DFT results

r2SCAN meta-GGA gives vanadium monoxide in Cmcm, orthorhombic a ρ of 5.65 g/cm³ and an atomisation energy per atom of 5.96 eV atom⁻¹. Measurements on VO (Fm-3m) find a cohesive energy of 1195 kJ/mol (heats of formation). Measurements on VO (rock-salt, Fm-3m) find a density of 5.758 g/cm³ (287 K).